Within HSE06, the (100) surface plane of tetragonal ordered Ga$_{0.8}$Al$_{0.2}$Sb [I$\bar{4}$m2] (slab thickness = 8.7 Å) is found to have a surface formation energy of 0.5 J m⁻².

An Au atom occupying a Rh lattice site (Au$_\text{Rh}$) in cubic RhCo$_{3}$ [Pm$\bar{3}$m] (on 1 of 8 sublattice sites) was studied in HISS (remark: doubtful), where its total spin moment m$_{s}$ of the cell equals 53.76 μ_B.

Co substituting for Cu in Pt3Cu2Al10 [I4/mmm] (1 in 4) was studied in LDA (remark: doubtful: it includes the strain energy of another functional's geometry), where its substitution energy equals -0.5 eV.

A neutral Au-on-Ti antisite (next to 4 Au and 8 Ti) in Ti4AuAg [P4/mmm] (24-atom cell, from the pure elements) was studied in PET-OMat-S (machine-learned potential), where its energy of formation equals 0.3 eV.

rhombohedral La$_{6}$Ir$_{2}$PtNi [R3] was studied in r2SCAN, where its unit-cell edge length a equals 7.208 angstrom and its lattice constant c equals 19.89 angstrom.

monoclinic ordered HgSe$_{0.75}$S$_{0.25}$ [Cm] was studied in PBEsol, where its Voigt–Reuss–Hill shear modulus equals 14.19 GPa, its E$_{VRH}$ equals 39.06 GPa, its highest Gamma-point phonon wavenumber of the calculated cell equals 239.2 cm^-1, its formation energy referenced to the P63mc phases of HgSe and HgS equals 4.393 meV/atom, its ν$_{H}$ equals 0.377 and its aggregate compressional wave velocity V$_{P}$ equals 3.002 km/s.

Within MACE-MPA-0 (machine-learned potential), Ca2Ru3O8 [C2/m] is found to have a V/N of 13 Å3/atom.

Br substituting for Te (site 2 of 3) in HfPd2Te6 [P-3m1] (1 in 24) was studied in rVV10, where its electronic density of states near the Fermi level (within about 0.4 eV) equals 0.504 states/eV per atom.

The (10$\bar{1}$0) surface plane of hexagonal Sr$_{6}$PtBi$_{2}$ [P$\bar{6}$2m] (slab thickness = 15.2 Å) was studied in r2SCAN, where its surface formation energy equals 0.4 J m⁻².

Within r2SCAN, Ag substituting for Zn in ScPt6Zn [P4/mmm] (1 in 4) is found to have a unit-cell edge length a of 3.948 angstrom, a lattice constant c of 7.888 angstrom, an average distance from the impurity site to the 12 nearest atoms of 2.808 angstrom and a relative variation of the volume per atom of 0.789 %.

The (001) surface plane of orthorhombic Pt$_{2}$Cu [Cmcm] (slab thickness = 5.8 Å) was studied in HSE06, where its theoretical electronic band gap equals 0.0 eV.

Ti2TaGe2 [P4/mbm] was studied in PBEsol (remark: without LO-TO splitting), where its highest optical phonon frequency at Γ equals 336 cm^-1.

rhombohedral ordered Hg$_{0.2}$Zn$_{0.8}$Te [R3m] was studied in r2SCAN, where its unit-cell edge length a equals 4.382 angstrom, its lattice constant c equals 53.90 angstrom, its ρ$_{calc}$ equals 6.115 g/cm3, its mean nearest-neighbour distance equals 2.662 angstrom and its smallest interatomic separation equals 2.638 angstrom.

Within PET-MAD-S 1.6 (machine-learned potential), the (0001) surface of TaRh3 [R-3m] (11.0 Å film) is found to have a surface formation energy of 2.6 J m⁻².

Na substituting for Au in Au [Fm-3m] (1 in 27) was studied in r2SCAN (remark: doubtful), where its electronic density of states near the Fermi level (within about 0.4 eV) equals 0.277 states/eV per atom.

A Hf atom occupying an Y lattice site (Hf$_\text{Y}$) (next to 3 N) in rhombohedral Y$_{8}$CN$_{3}$ [R$\bar{3}$m] (on 1 of 32 sublattice sites) was studied in r2SCAN, where its substitution energy equals 0.5 eV.

Within r2SCAN, a neutral Cl interstitial in RbCaVCl6 [P312] (27-atom cell) is found to have a total spin moment m$_{s}$ of the cell of 5 μ_B and a largest local magnetic moment (spin contribution) of 1.644 μ_B.

A neutral Ta vacancy in TaW2Mo [Fm-3m] (32-atom cell, from the pure elements) was studied in BEEF-vdW (remark: doubtful: it includes the strain energy of another functional's geometry), where its energy of formation equals 4.2 eV.

Within HISS, the (110) surface of La2RhPdGe4 [Amm2] (7.7 Å film) (remark: doubtful: it includes the strain energy of another functional's geometry) is found to have a surface formation energy of 1.2 J m⁻².

The neutral N interstitial (N$_\text{i}$) in tetragonal NbAu$_{2}$Zn$_{3}$ [P4/mmm] (24-atom supercell, referenced to the pure elements) was studied in PET-OMat-S (machine-learned potential), where its energy of formation equals -0.4 eV.

Within HSE06, orthorhombic Mg$_{2}$LaPd [Cmcm] is found to have a bulk modulus B$_{0}$ of 55 GPa.

Within SCAN, cubic Be$_{3}$HgSe$_{4}$ [P$\bar{4}$3m] is found to have a hole conductivity effective mass (directional harmonic mean) of 0.367 m_e and a formation energy referenced to the F$\bar{4}$3m phases of HgSe and BeSe of 85.10 meV/atom.

The (100) surface plane of orthorhombic ordered Mg$_{0.5}$Zn$_{0.5}$Te [Pna2$_{1}$] (slab thickness = 11.4 Å) was studied in HISS (remark: doubtful: it includes the strain energy of another functional's geometry), where its surface formation energy equals 0.3 J m⁻².

The neutral B interstitial (B$_\text{i}$) in orthorhombic Pd$_{3}$Cu$_{13}$ [Amm2] (32-atom cell, Pd-rich growth conditions) was studied in PBEsol, where its energy of formation equals 0.8 eV.

Within vdW-DF-C09, a free-standing 2D crystal of monoclinic LiCrBr$_{4}$ [P2/m] (2-layer-thick film) is found to have a hole conductivity effective mass (directional harmonic mean) of 0.895 m_e and a largest local magnetic moment (spin contribution) of 3.062 μ_B.

Within r2SCAN, an Au atom occupying a Rh lattice site (Au$_\text{Rh}$) (site 4 of 4) in trigonal RuRh$_{7}$Pt$_{4}$ [P$\bar{3}$m1] (3.57% Au substitution) is found to have a unit-cell edge length a of 2.724 angstrom, a lattice constant c of 26.74 angstrom, an average distance from the impurity site to the 12 nearest atoms of 2.741 angstrom and a relative variation of the volume per atom of 0.517 %.

A Ga atom occupying a B lattice site (Ga$_\text{B}$) in rhombohedral Ca$_{2}$IrB [R3m] (on 1 of 13 sublattice sites) was studied in BEEF-vdW (remark: doubtful: it includes the strain energy of another functional's geometry), where its substitution energy equals -0.6 eV.

Within optPBE-vdW, the (110) surface plane of cubic InNiBi [F$\bar{4}$3m] (slab thickness = 11.2 Å) is found to have an electronic density of states near the Fermi level (within about 0.2 eV) of 0.516 states/eV per atom.

A Cl atom occupying a Te lattice site (Cl$_\text{Te}$) in triclinic Ag$_{2}$ZnSnS$_{3}$Te [P1] (on 1 of 5 sublattice sites) was studied in WC, where its theoretical largest E$_{g}$ near the Fermi energy equals 0.409 eV and its theoretical HOMO-LUMO energy gap ΔE$_{HL}$ equals 0.000 eV.

Within HSE06, a Hf atom occupying a Pt lattice site (Hf$_\text{Pt}$) in α-diplatinum silicide (on 1 of 16 sublattice sites) (remark: doubtful) is found to have a substitution energy of 1.2 eV.

Within PBEsol, triclinic CsVS$_{3}$ [P$\bar{1}$] is found to have a net magnetic moment μ of 0.1 μB/atom.

The (110) surface plane of monoclinic Pb$_{2}$CdSeTe$_{2}$ [C2/m] (slab thickness = 4.2 Å) was studied in LDA (remark: doubtful: it includes the strain energy of another functional's geometry), where its surface formation energy equals 0.3 J m⁻².